DFT results

When one NH3 molecule in SiO2 (amorphous, ordinary density, from bond switching) (at one cell's lowest site, centred 2.36 Å from the nearest atom of the undisturbed glass, closest contact N to Si 2.00 Å) is calculated with PBE0-D3(BJ) on r²SCAN+rVV10 geometries (remark: not checked against measurements; the glass is a bond-switching model), the solution energy E_sol (gas-phase reference, negative = bound) is -0.80 eV.
When an O atom (bonded to 2 In, 1 Ga and 1 Zn at 1.89 to 2.23 Å) in low-density a-InGaZnO4 (ρ = 4.75 g/cm³) (defect-free, quenched sample 8) is calculated with LAK on r²SCAN geometries (remark: such values missed their lab check; a learned potential made the glass), the ¹⁷O quadrupole coupling C_Q (eQV_zz/h) is -1.33 MHz.
We ran r²SCAN-D4//ωB97X-D3(BJ) on the gas-phase ion-pair formation e⁻ + TiCpBr3 → TiBr3⁻ + Cp⁺ + e⁻ (remark: not checked against measurements) and found that its thermochemical threshold E_th(0 K) is 9.39 eV.
When an isolated neutral Xe–Lu atom pair (lowest electronic state found, the interaction energy over the bare nuclei's repulsion) is calculated with scalar-relativistic r²SCAN (remark: not checked against measurements), the screening function at an interatomic distance of 0.9 Å is 0.00754, the screening function at an interatomic distance of 1 Å is 0.00544, the screening function at an interatomic distance of 1.1 Å is 0.00399, the screening function at an interatomic distance of 1.2 Å is 0.00294, the screening function at an interatomic distance of 1.3 Å is 0.00221 and the screening function at an interatomic distance of 1.4 Å is 0.00166.
We ran B2GP-PLYP-D3(BJ)//ωB97X-D3(BJ) on the gas-phase dissociative ionization e⁻ + Mo(NtBu)2(OH)2 → Mo(NtBu)(OH)2 + NtBu⁺ (rearranged) + 2 e⁻ (remark: not checked against measurements; a ground state's spin is unsure) and found that its thermochemical threshold E_th(0 K) is 11.06 eV.
We ran optB88-vdW//rev-vdW-DF2 on SiHI* → SiH* + I* on the Si-terminated TaSi2(10-12) surface (remark: the same calculation in rev-vdW-DF2 missed its lab check) and found that its activation barrier relative to the adsorbed reactant is 0.39 eV.
When N_O in amorphous In-Zn oxide (In:Zn = 1:3) (mean over sites) is calculated with HISS (remark: a learned potential made the glass; not checked against measurements, and a related check on crystals missed), the (+1/−1) charge transition level below the CBM is 1.05 eV and the (+1/−1) charge transition level above the VBM is 1.90 eV.
We ran ωB97M-V/SMD//B3LYP-D4 with 12 explicit outer waters plus a DLPNO-CCSD(T) correction found without them on the aqueous protolytic equilibrium [Ru(NH2OH)(H2O)5]²⁺ ⇄ [Ru(NH2OH)(OH)(H2O)4]⁺ + H⁺ (ligand, in any protonation state: hydroxylamine) (remark: the same calculation in ωB97M-V/SMD missed its lab check; the method's mean absolute error on like measurements is 1.9 log units) and found that its −log₁₀ K_a (T = 25 °C) is 7.6.
We ran PW6B95-D3(BJ)//ωB97X-D3(BJ) on the gas-phase ligand exchange Ni(CH2CHCH2)Cp + SiH2Cl2 → NiCpCl + SiH2ClCH2CHCH2 (remark: not checked against measurements) and found that its ΔH‡(298 K) relative to separated reactants on the triplet surface is 72.0 kJ/mol.
We ran binary-encounter-Bethe (BEB) theory on Hartree-Fock orbitals with an ωB97M-V threshold on gaseous CH2Cl2 (name: dichloromethane) (remark: not checked against measurements) and found that its electron energy E_max at peak ionization cross section is 72 eV.
We ran r2SCAN meta-GGA on the Σ65 (810)[001] symmetric tilt grain boundary in fcc Cu (remark: this method missed its lab check; a lower structure may exist; may depend on the cell's size) and found that its grain boundary energy per unit area is 0.783 J m⁻² and its V_exc per unit area is 0.14 Å.
We ran RPBE//rev-vdW-DF2 on the reaction Hf(N(CH3)2)2* + H* → Hf(N(CH3)2)* + HN(CH3)2* on Si-terminated HfSi(210) (axes b < c < a) (remark: this method puts whole depositions too far uphill) and found that its reaction energy with each species adsorbed separately is 0.47 eV.